Compound	Symmetry	System	Functional	Remark	Result
YLuTa₂O₈	C2, #5	-	MACE-MPA-0 (machine-learned potential)	-	frequency of the lowest Γ-point optical mode (negative values denote imaginary frequencies) 99.28 1/cm
WHfO₄	Cmmm, #65	-	PET-OMat-S (machine-learned potential)	doubtful: it relaxed to a cell whose proportions differ from the given one's by over 8%	frequency of the lowest Γ-point optical mode (negative values denote imaginary frequencies) -358.8 1/cm
AgAl₇	P6̄m2, #187	-	PET-OMat-S (machine-learned potential)	-	frequency of the lowest Γ-point optical mode (negative values denote imaginary frequencies) 12.60 1/cm
Mg₃S₂Se	I4̄m2, #119	-	MACE-MPA-0 (machine-learned potential)	-	frequency of the lowest Γ-point optical mode (negative values denote imaginary frequencies) 84.97 1/cm
smithsonite (zinc(II) carbonate)	-	-	MACE-MPA-0 (machine-learned potential)	-	frequency of the lowest Γ-point optical mode (negative values denote imaginary frequencies) 140.9 1/cm
α-tungstia	P4/nmm, #129	(001) in-plane biaxial strain of -2%	r2SCAN meta-GGA	-	frequency of the lowest Γ-point optical mode (negative values denote imaginary frequencies) -145.0 1/cm
MoSSe	P63mc	-	PBE+D3(BJ)	-	frequency of the lowest Γ-point optical mode (negative values denote imaginary frequencies) 33.49 1/cm; mean high-frequency relative permittivity 13.72
Mg3STe2	P3m1	-	PET-OMAD-S+D3(BJ) (machine-learned potential)	-	frequency of the lowest Γ-point optical mode (negative values denote imaginary frequencies) 27.69 1/cm
bismuth oxyselenide	I4/mmm, #139	ε_[001] = -0.8%, uniaxial	DFT (PBEsol)	-	frequency of the lowest Γ-point optical mode (negative values denote imaginary frequencies) 55.61 1/cm
CoNiAl₂	P4/mmm, #123	P = 8 GPa	DFT-LDA	-	frequency of the lowest Γ-point optical mode (negative values denote imaginary frequencies) 204.5 1/cm
CuAlF4	Cmmm	at 2 GPa	SevenNet-l3i5+D3(BJ) (machine-learned potential)	-	frequency of the lowest Γ-point optical mode (negative values denote imaginary frequencies) -26.46 1/cm
K₄ZnP₂	R3̄m, #166	(0001) in-plane biaxial strain of +0.5%	DFT (PBEsol)	-	frequency of the lowest Γ-point optical mode (negative values denote imaginary frequencies) 51.51 1/cm